Relaxed structures from a DFT study of interstitial H near the interface of ZrO2/SiO2 on Si(001)

They can include metastable forms and reference structures, such as a clean host or a free molecule. Learned potentials proposed many of the starting structures, and made any amorphous part.

A periodic cell (H5O130Si122Zr33, net moment 1 μB), relaxed in HSE06:
290
Lattice="10.8885 0 0 0 10.8885 0 1.0815 -0.3679 38.1182" pbc="T T T"
O 2.856 2.734 0.216
O 8.303 8.108 0.246
Si 4.032 3.858 0.341
Si 9.441 9.264 0.302
Si 1.975 7.051 0.408
Si 1.58 1.761 0.486
Si 7.165 6.986 0.531
Si 4.075 9.389 0.46
Si 7.491 1.787 0.557
Si 9.155 3.572 0.649
Si 0.221 8.146 1.582
Si 8.457 0.021 1.733
Si 2.801 0.055 1.654
Si 5.668 2.766 1.681
Si 8.274 5.385 1.822
Si 3.006 5.467 1.752
Si 5.607 8.204 1.788
Si 0.075 2.775 1.912
Si 4.256 1.375 3.007
Si 9.758 6.789 3.024
Si 1.507 9.53 3.034
Si 1.543 4.168 3.112
Si 7.016 9.579 3.079
Si 9.755 1.289 3.224
Si 6.909 4.094 3.187
Si 4.32 6.803 3.163
Si 5.611 0.027 4.416
Si 2.912 2.737 4.404
Si 2.892 8.189 4.418
Si 8.384 8.164 4.395
Si 8.33 2.703 4.47
Si 0.191 5.494 4.473
Si 0.232 10.832 4.523
Si 5.623 5.458 4.56
Si 1.588 1.367 5.812
Si 6.962 1.361 5.812
Si 4.233 4.075 5.832
Si 9.717 4.086 5.803
Si 1.549 6.845 5.813
Si 7.04 6.829 5.828
Si 4.268 9.538 5.792
Si 9.716 9.491 5.825
Si 8.344 -0.008 7.139
Si 2.934 0.013 7.184
Si 5.619 2.724 7.168
Si 11.087 2.722 7.156
Si 8.376 5.443 7.188
Si 2.892 5.468 7.159
Si 5.645 8.183 7.161
Si 11.077 8.156 7.193
Si 9.702 1.353 8.5
Si 1.547 4.107 8.514
Si 6.984 4.075 8.523
Si 4.279 6.801 8.517
Si 1.557 9.522 8.526
Si 7.013 9.537 8.526
Si 4.299 1.369 8.55
Si 9.73 6.798 8.562
Si 5.681 0.012 9.892
Si 11.041 -0.029 9.852
Si 8.333 2.699 9.876
Si 2.94 2.777 9.858
Si 5.634 5.438 9.884
Si 11.086 5.433 9.908
Si 2.938 8.172 9.882
Si 8.353 8.168 9.9
Si 1.548 1.371 11.091
Si 9.672 4.075 11.218
Si 1.574 6.809 11.242
Si 6.978 6.805 11.244
Si 4.348 9.52 11.225
Si 7.015 1.346 11.31
Si 4.304 4.094 11.293
Si 9.693 9.525 11.288
Si 2.96 0.079 12.413
Si 11.047 2.643 12.451
Si 2.956 5.503 12.627
Si 8.331 5.454 12.597
Si 11.096 8.161 12.598
Si 8.317 -0.054 12.718
Si 5.665 2.718 12.676
Si 5.676 8.162 12.662
Si 1.517 4.028 13.725
Si 1.668 9.592 13.749
Si 4.268 1.298 13.947
Si 9.775 1.308 13.946
Si 7.009 4.105 14.042
Si 9.721 6.806 13.961
Si 4.257 6.889 14.078
Si 7 9.462 14.183
Si 2.61 2.503 15.079
Si 10.922 5.163 15.087
Si 0.557 0.166 15.166
Si 8.715 2.949 15.209
Si 3.282 8.752 15.215
Si 5.086 10.384 15.246
Si 5.858 5.734 15.35
Si 8.237 7.831 15.508
O 1.556 1.375 15.614
O 9.827 4.067 15.684
O 7.051 6.753 15.79
H 0.815 5.784 16.178
O 3.033 3.325 16.416
O 8.156 2.182 16.539
H 5.349 -0.078 16.65
O 11.2 10.217 16.558
O 2.491 8.623 16.675
O 5.166 5.334 16.767
O 8.897 8.071 17.004
Si 1.29 9.332 17.521
Si 2.574 3.375 17.963
O 6.458 3.456 18.006
O 10.031 5.905 18.041
Si 7.875 2.673 18.053
O 1.063 3.989 18.097
Si 5.322 4.589 18.181
Si 9.8 7.495 18.237
O 11.241 8.222 18.22
O 9.225 3.466 18.509
O 2.617 1.885 18.556
O 3.82 4.169 18.657
Si 10.497 4.483 18.675
O 1.971 10.236 18.672
O 7.57 1.436 19.018
O 5.94 5.516 19.357
Si 2.054 0.727 19.505
O 9.089 7.749 19.698
O 11.449 1.189 19.951
O 6.678 10.056 20.043
Si 7.573 0.501 20.322
O 10.714 4.686 20.253
O 9.149 0.164 20.581
O 2.97 0.563 20.822
Si 6.383 5.154 20.873
O 7.828 4.497 21.14
Si 10.422 0.954 21.152
Si 9.249 7.959 21.303
Zr 5.983 8.783 21.371
O 5.302 4.118 21.528
O 6.382 6.608 21.592
O 7.084 1.193 21.692
O 4.13 8.169 21.656
O 3.25 5.714 21.751
O 10.402 8.911 21.753
Zr 9.716 4.386 21.863
O 10.048 2.338 21.963
O 9.382 6.533 22.132
O 7.885 8.505 22.08
O 2.872 3.124 22.22
Si 3.909 4.344 22.279
O 1.602 7.683 22.272
O 11.131 0.244 22.433
Si 3.09 7.185 22.394
Zr 3.185 1.009 22.719
O 5.367 10.252 22.656
O 11.297 4.69 23.195
Zr 0.782 9.215 23.239
Zr 7.613 6.618 23.384
O 2.705 9.981 23.418
Zr 6.606 0.847 23.593
O 4.852 1.868 23.681
O 1.685 1.736 23.831
O 3.892 4.553 23.935
O 8.884 4.837 24.004
O 6.498 5.023 23.983
O 3.473 7.221 24.038
Zr 10.481 1.494 24.08
O 8.451 1.962 24.117
O 5.946 7.632 24.121
Zr 1.889 3.761 24.238
Zr 4.534 9.245 24.347
Zr 10.507 6.008 24.69
O 8.817 7.411 24.818
O 11.511 7.854 24.799
O 6.46 10.144 24.905
O 10.657 10.59 24.926
Zr 7.552 3.608 25.148
Zr 5.046 5.954 25.084
O 4.011 0.18 25.412
O 11.055 2.97 25.38
O 1.438 5.463 25.426
O 6.582 1.702 25.623
Zr 4.55 2.23 25.859
O 2.721 3.004 26.001
O 5.634 4.048 26.105
O 3.669 8.658 26.108
Zr 2.137 7.274 26.158
O 6.723 6.415 26.502
O 3.759 6.003 26.615
O 9.94 5.984 26.618
Zr 6.838 -0.131 26.842
Zr 8.522 7.46 26.829
O 8.548 9.638 26.86
O 8.033 3.793 27.03
Zr 10.57 10.334 26.999
O 1.613 0.698 27.128
O 1.406 9.116 27.116
Zr 3.239 10.375 27.186
O 9.983 1.37 27.26
Zr 1.016 2.622 27.308
O 4.664 1.18 27.61
O 5.678 9.466 27.712
Zr 6.575 5.005 28.032
O 10.164 7.921 28.09
O 1.819 6.731 28.156
O 7.245 1.219 28.338
O 10.453 3.917 28.307
O 2.306 3.725 28.46
Zr 8.92 2.512 28.559
Zr 3.411 5.426 28.626
O 8.22 6.159 28.61
O 4.952 3.856 28.682
Zr 10.165 5.875 28.856
O 5.205 6.497 28.936
O 3.237 9.346 29.046
O 10.72 10.264 29.081
Zr 1.016 8.502 29.162
Zr 5.587 2.017 29.383
Zr 5.375 8.456 29.468
O 0.88 1.942 29.559
O 7.331 3.526 29.568
O 3.689 1.594 30.091
O 5.492 -0.117 30.22
O 11.153 7.002 30.288
O 7.131 8.379 30.338
O 9.268 1.895 30.431
Zr 2.323 3.031 30.407
O 2.845 5.175 30.504
Zr 10.956 0.501 30.755
Zr 3.346 10.481 30.845
H 6.129 -0.249 30.944
O 9.6 4.691 30.925
O 1.171 9.4 31.076
O 4.396 8.607 31.213
O 5.856 2.59 31.468
Zr 7.948 3.32 31.569
O 1.883 0.991 31.919
O 1.079 3.801 31.915
Si 7.649 8.514 31.863
O 9.163 8.048 32.043
O 3.539 3.511 32.236
Si 10.587 4.595 32.188
O 7.101 5.003 32.269
Zr 11.14 7.978 32.316
O 7.419 10.075 32.296
O 9.888 0.061 32.43
O 2.402 7.304 32.497
Si 4.825 2.694 32.723
Zr 2.531 5.288 32.651
O 7.875 1.768 32.778
O 11.189 5.944 32.82
O 6.609 7.671 32.842
Si 8.407 0.278 33.038
O 3.123 9.952 33.043
O 4.204 1.237 33.126
O 4.767 6.081 33.149
Si 6.414 6.059 33.246
Zr 4.043 8.075 33.21
Si 2.702 0.597 33.296
O 9.784 3.689 33.301
O 5.416 3.385 34.076
O 11.085 8.757 34.13
O 1.869 0.882 34.605
O 2.432 5.273 34.603
O 8.183 0.073 34.654
O 7.156 5.941 34.693
Si 9.968 3.494 34.952
O 3.394 7.676 35.071
O 11.5 2.996 35.341
O 8.815 2.484 35.413
O 9.548 4.931 35.544
O 9.218 7.494 35.461
O 3.475 2.606 35.585
Si 5.106 2.84 35.593
Si 10.708 8.163 35.574
Si 7.801 1.247 35.708
O 6.196 1.61 35.698
Si 1.933 2.059 35.717
Si 8.424 6.106 35.694
Si 2.418 6.506 35.651
O 11.791 7.017 35.906
O 10.776 9.228 36.827
O 5.445 3.808 36.862
O 2.813 5.913 37.114
O 8.152 0.788 37.212
O 1.836 1.349 37.167
O 7.789 6.051 37.186
H 10.73 3.639 37.448
H 5.806 9.59 37.368
O 4.079 7.883 38.111

A periodic cell (H4O130Si122Zr33), relaxed in r2SCAN:
289
Lattice="10.8885 0 0 0 10.8885 0 1.0815 -0.3679 38.1182" pbc="T T T"
O 2.85 2.747 0.154
O 8.311 8.122 0.223
Si 4.027 3.876 0.296
Si 9.449 9.284 0.305
Si 1.59 1.746 0.426
Si 2 7.064 0.399
Si 4.101 9.402 0.434
Si 7.192 6.98 0.515
Si 7.504 1.812 0.597
Si 9.176 3.591 0.622
Si 2.825 0.069 1.627
Si 0.239 8.162 1.567
Si 8.477 0.037 1.748
Si 5.667 2.802 1.67
Si 3.026 5.479 1.74
Si 8.306 5.397 1.815
Si 5.629 8.209 1.761
Si 0.1 2.778 1.864
Si 4.268 1.395 2.992
Si 9.781 6.808 3.018
Si 1.53 9.548 3.016
Si 1.557 4.171 3.086
Si 4.34 6.819 3.148
Si 7.027 9.585 3.071
Si 9.785 1.313 3.215
Si 6.924 4.119 3.178
Si 5.624 0.044 4.403
Si 2.925 2.754 4.393
Si 2.911 8.206 4.404
Si 8.401 8.181 4.39
Si 0.258 -0.035 4.512
Si 8.348 2.723 4.459
Si 0.213 5.504 4.459
Si 5.645 5.483 4.554
Si 1.606 1.388 5.809
Si 6.98 1.379 5.8
Si 4.249 4.097 5.819
Si 9.732 4.107 5.795
Si 1.567 6.862 5.8
Si 7.057 6.852 5.826
Si 9.735 9.515 5.813
Si 4.282 9.558 5.784
Si 8.363 0.014 7.132
Si 2.95 0.034 7.181
Si 0.213 2.744 7.152
Si 5.635 2.745 7.157
Si 2.911 5.49 7.152
Si 8.392 5.466 7.185
Si 0.206 8.176 7.182
Si 5.661 8.208 7.158
Si 4.315 1.393 8.545
Si 9.715 1.379 8.498
Si 1.563 4.133 8.508
Si 6.996 4.099 8.518
Si 4.294 6.826 8.515
Si 1.569 9.544 8.521
Si 7.03 9.563 8.522
Si 9.746 6.825 8.557
Si 5.698 0.038 9.889
Si 11.055 -0.005 9.852
Si 8.344 2.726 9.874
Si 2.956 2.802 9.853
Si 5.65 5.463 9.886
Si 11.102 5.461 9.903
Si 2.951 8.198 9.882
Si 8.369 8.194 9.898
Si 1.562 1.401 11.09
Si 9.681 4.109 11.212
Si 1.585 6.837 11.243
Si 6.994 6.834 11.248
Si 4.363 9.548 11.223
Si 7.026 1.373 11.311
Si 4.317 4.119 11.294
Si 9.703 9.553 11.291
Si 2.979 0.113 12.412
Si 11.051 2.674 12.444
Si 2.966 5.526 12.628
Si 8.351 5.489 12.605
Si 11.107 8.19 12.603
Si 8.326 -0.024 12.725
Si 5.679 2.745 12.682
Si 5.688 8.19 12.666
Si 1.514 4.059 13.721
Si 1.683 9.628 13.741
Si 9.783 1.346 13.947
Si 4.278 1.333 13.961
Si 7.027 4.135 14.044
Si 9.735 6.845 13.982
Si 4.267 6.909 14.079
Si 7.003 9.498 14.195
Si 2.609 2.542 15.076
Si 10.938 5.199 15.106
Si 0.565 0.2 15.155
Si 8.729 2.985 15.222
Si 3.283 8.77 15.211
Si 5.085 10.413 15.267
Si 5.871 5.757 15.351
Si 8.24 7.872 15.524
O 1.567 1.405 15.636
O 9.845 4.101 15.714
O 7.06 6.782 15.802
H 0.84 5.819 16.192
O 3.023 3.417 16.386
O 8.158 2.219 16.548
O 11.175 10.221 16.525
H 5.346 -0.052 16.673
O 2.466 8.608 16.656
O 5.185 5.343 16.767
O 8.877 8.123 17.03
Si 1.27 9.341 17.49
Si 2.572 3.435 17.939
Si 7.882 2.694 18.071
O 6.449 3.455 18.05
O 1.057 4.036 18.098
O 9.997 5.945 18.054
Si 5.327 4.612 18.191
O 11.231 8.249 18.23
Si 9.78 7.539 18.261
O 2.639 1.92 18.469
O 9.226 3.499 18.528
O 1.966 10.271 18.607
O 3.813 4.217 18.659
Si 10.49 4.526 18.683
O 7.622 1.431 19.015
Si 2.052 0.773 19.415
O 5.946 5.555 19.355
O 9.086 7.818 19.727
O 11.445 1.274 19.84
O 6.723 10.064 20.048
Si 7.605 0.515 20.335
O 10.724 4.745 20.26
O 9.189 0.211 20.639
O 2.974 0.581 20.724
Si 6.367 5.157 20.874
Si 10.5 1.014 21.108
O 7.814 4.496 21.133
Si 9.203 8.015 21.342
Zr 5.949 8.77 21.343
O 5.256 4.117 21.481
O 6.347 6.604 21.61
O 7.067 1.229 21.679
O 4.077 8.182 21.676
O 3.213 5.743 21.799
O 10.31 9.009 21.845
Zr 9.712 4.457 21.874
O 10.102 2.38 21.954
O 2.793 3.152 22.14
O 9.342 6.573 22.128
O 7.829 8.528 22.116
Si 3.866 4.34 22.241
O 11.38 0.34 22.315
O 1.547 7.707 22.282
Si 3.038 7.217 22.432
Zr 3.013 1.034 22.638
O 5.42 10.174 22.682
O 11.28 4.811 23.211
Zr 0.758 9.256 23.27
Zr 7.569 6.623 23.415
O 2.712 10.004 23.453
Zr 6.564 0.831 23.564
O 4.744 1.766 23.605
O 1.68 1.839 23.912
O 3.879 4.506 23.913
O 6.449 4.97 23.928
Zr 10.477 1.588 24.03
O 8.854 4.874 24.019
O 8.437 1.982 24.08
O 3.396 7.265 24.106
Zr 1.85 3.868 24.247
O 5.894 7.604 24.17
Zr 4.494 9.27 24.418
O 10.72 -0.227 24.802
Zr 10.438 6.047 24.809
O 8.775 7.473 24.836
O 11.491 7.891 24.846
O 6.403 10.113 24.953
Zr 7.526 3.601 25.137
Zr 5.016 5.913 25.085
O 10.978 3.095 25.345
O 3.961 0.148 25.511
O 1.397 5.512 25.535
O 6.539 1.679 25.567
Zr 4.471 2.226 25.755
O 2.675 3.101 26.017
O 5.585 3.995 26.095
Zr 2.16 7.336 26.2
O 3.809 8.68 26.339
O 6.741 6.253 26.39
O 3.744 5.976 26.644
O 8.749 9.805 26.568
O 9.79 5.953 26.689
Zr 6.986 -0.258 26.818
Zr 8.357 7.594 26.837
Zr 10.69 10.456 26.904
O 1.615 0.776 27.104
O 9.988 1.472 27.147
O 8.001 3.717 27.051
O 1.376 9.132 27.098
Zr 0.979 2.701 27.265
Zr 3.259 10.433 27.363
O 4.544 1.364 27.577
O 6.7 8.768 27.604
Zr 6.528 4.961 27.984
O 9.964 7.898 28.134
O 1.848 6.846 28.237
O 7.21 1.113 28.339
O 10.405 3.891 28.36
Zr 8.909 2.455 28.549
O 2.273 3.696 28.511
O 4.897 3.865 28.699
Zr 3.325 5.447 28.67
O 8.006 6.204 28.688
Zr 9.943 5.825 28.899
O 5.17 6.436 28.953
O 4.84 10.11 28.965
O 10.496 10.334 29.009
Zr 11.592 8.496 29.199
Zr 5.574 2.091 29.253
O 2.368 9.819 29.286
Zr 5.778 8.289 29.393
O 7.307 3.488 29.533
O 0.86 1.845 29.579
O 3.842 1.453 30.151
O 10.99 6.883 30.311
Zr 2.332 2.892 30.419
O 9.178 1.831 30.462
O 7.361 8.362 30.51
O 2.857 5.073 30.563
Zr 3.554 10.336 30.689
Zr 10.817 0.445 30.781
O 9.537 4.611 30.932
O 4.575 8.618 31.091
O 11.537 9.332 31.14
O 5.832 2.545 31.414
Zr 7.889 3.245 31.588
O 1.943 0.846 31.778
O 1.039 3.647 31.875
Si 7.632 8.462 32.094
Si 10.562 4.464 32.162
O 3.487 3.354 32.289
O 7.071 4.971 32.253
O 2.414 7.217 32.399
Zr 11.056 7.841 32.397
O 9.068 7.855 32.419
O 9.824 0.153 32.529
O 7.391 10.003 32.516
Si 4.833 2.584 32.706
Zr 2.511 5.175 32.664
O 11.204 5.781 32.833
O 7.735 1.739 32.871
O 6.452 7.611 32.915
O 3.14 9.829 32.884
O 4.266 1.094 33.083
Si 8.346 0.278 33.153
Si 2.736 0.481 33.177
O 4.718 5.932 33.162
Zr 4.059 7.967 33.156
O 9.739 3.571 33.278
Si 6.367 5.962 33.28
O 5.436 3.305 34.043
O 11.156 8.737 34.165
O 1.913 0.804 34.493
O 2.402 5.228 34.632
O 7.173 5.874 34.696
O 8.2 0.07 34.771
Si 9.958 3.438 34.934
O 3.394 7.632 35.016
O 11.487 2.892 35.279
O 8.768 2.51 35.481
O 3.465 2.565 35.524
O 9.61 4.918 35.478
O 9.241 7.476 35.467
Si 1.94 1.969 35.633
Si 5.092 2.815 35.575
Si 10.728 8.158 35.601
Si 8.464 6.069 35.675
Si 2.42 6.475 35.656
Si 7.778 1.252 35.786
O 6.168 1.585 35.758
O 11.807 7.008 35.963
O 5.418 3.835 36.81
O 10.784 9.251 36.828
O 1.86 1.269 37.096
O 2.861 5.901 37.113
O 7.844 5.999 37.176
O 8.136 0.782 37.28
H 5.832 9.601 37.34
H 10.739 3.65 37.41
O 4.097 7.9 38.078
